## Li4Ba6Mg2NF17 (Cmmm), carriers: holes
HSE06 with spin-orbit coupling where it matters, at 300 K results
HSE06 hole DOS mass: 4.26 m0

## Cu2Ga2Si3P4S4 (P-4), carriers: holes
HSE06 with spin-orbit coupling where it matters, at 300 K results
HSE06 hole DOS mass: 1.52 m0

## Ag2BeSiS4 (Pc), carriers: holes
HSE06 with spin-orbit coupling where it matters, at 300 K results
HSE06 hole DOS mass: 3.08 m0

## CdZn2BeTe4 (I-42m)
HSE06 with spin-orbit coupling where it matters, at 300 K results
HSE06 hole DOS mass: 0.62 m0

## Si2N2Te (Cmc21)
HSE06 with spin-orbit coupling where it matters, at 300 K results
HSE06 hole DOS mass: 0.56 m0

## Mg2CdZn2S5 (C2)
HSE06 with spin-orbit coupling where it matters, at 300 K results
HSE06 hole DOS mass: 1.98 m0

## Mg3ZnBeTe5 (P1), carriers: holes
HSE06 with spin-orbit coupling where it matters, at 300 K results
HSE06 hole DOS mass: 0.82 m0

## LiLu2CuSe4 (Pm), carriers: holes
HSE06 with spin-orbit coupling where it matters, at 300 K results
HSE06 hole DOS mass: 0.55 m0

## ordered AlAs0.75P0.25 (I-42m)
HSE06 with spin-orbit coupling where it matters, at 300 K results
HSE06 hole DOS mass: 0.97 m0

## GePH4Cl3 (R3m)
HSE06 with spin-orbit coupling where it matters, at 300 K results
HSE06 hole DOS mass: 0.29 m0

## CaMg2As2 (P-3m1)
HSE06 with spin-orbit coupling where it matters, at 300 K results
HSE06 hole DOS mass: 0.45 m0

## CaBePF (P4/nmm)
HSE06 with spin-orbit coupling where it matters, at 300 K results
HSE06 hole DOS mass: 2.24 m0

## ZnBeS2 (Pmn21)
HSE06 with spin-orbit coupling where it matters, at 300 K results
HSE06 hole DOS mass: 1.84 m0

## MgZnAl2GeTe3 (P21), carriers: holes
HSE06 with spin-orbit coupling where it matters, at 300 K results
HSE06 hole DOS mass: 0.61 m0

## AgCuMgSiTe4 (I-4), carriers: holes
HSE06 with spin-orbit coupling where it matters, at 300 K results
HSE06 hole DOS mass: 0.44 m0

## beta-Ga2Se3 (Cc)
HSE06 with spin-orbit coupling where it matters, at 300 K results
HSE06 hole DOS mass: 0.88 m0

## Be3TeSe2 (Cmc21), carriers: holes
HSE06 with spin-orbit coupling where it matters, at 300 K results
HSE06 hole DOS mass: 0.52 m0

## MgZn2Be3Te6 (I-42d), carriers: holes
HSE06 with spin-orbit coupling where it matters, at 300 K results
HSE06 hole DOS mass: 0.75 m0

## chalcopyrite ZnSiAs2 (I-42d)
HSE06 with spin-orbit coupling where it matters, at 300 K results
HSE06 hole DOS mass: 0.34 m0

## MgBe3Te4 (I-42m)
HSE06 with spin-orbit coupling where it matters, at 300 K results
HSE06 hole DOS mass: 0.50 m0

## ordered Sc0.25Ga0.75N (Cmcm), carriers: holes
HSE06 with spin-orbit coupling where it matters, at 300 K results
HSE06 hole DOS mass: 3.39 m0

## Mg4ZrN4 (P-1)
HSE06 with spin-orbit coupling where it matters, at 300 K results
HSE06 hole DOS mass: 4.09 m0

## ordered In0.5Al0.5P (Cm)
HSE06 with spin-orbit coupling where it matters, at 300 K results
HSE06 hole DOS mass: 0.70 m0

## Zn2Be4SeS5 (P1)
HSE06 with spin-orbit coupling where it matters, at 300 K results
HSE06 hole DOS mass: 0.77 m0

## RaIn2Te4 (Cccm), carriers: holes
HSE06 with spin-orbit coupling where it matters, at 300 K results
HSE06 hole DOS mass: 0.53 m0

## AgGaAl2P2S2 (Pmc21), carriers: holes
HSE06 with spin-orbit coupling where it matters, at 300 K results
HSE06 hole DOS mass: 0.89 m0

## Cu2CdSnSe2S2 (C2)
HSE06 with spin-orbit coupling where it matters, at 300 K results
HSE06 hole DOS mass: 1.03 m0

## IrSiS (P21/c), carriers: holes
HSE06 with spin-orbit coupling where it matters, at 300 K results
HSE06 hole DOS mass: 0.58 m0

## ThHfN2Te (I-4m2)
HSE06 with spin-orbit coupling where it matters, at 300 K results
HSE06 hole DOS mass: 2.91 m0

## AgAl3P2S2 (Pmc21)
HSE06 with spin-orbit coupling where it matters, at 300 K results
HSE06 hole DOS mass: 1.50 m0

## AgHg2BS4 (Pmn21)
HSE06 with spin-orbit coupling where it matters, at 300 K results
HSE06 hole DOS mass: 1.65 m0

## MgZnBe2Te4 (I-4)
HSE06 with spin-orbit coupling where it matters, at 300 K results
HSE06 hole DOS mass: 0.72 m0